{"compound": "V2LuLaO8", "space_group": "I-4m2", "method": "HSE06", "remark": "doubtful: it includes the strain energy of another functional's geometry", "E_mix (ref. LaVO4 and LuVO4, both I41/amd) [meV/atom]": 25.72}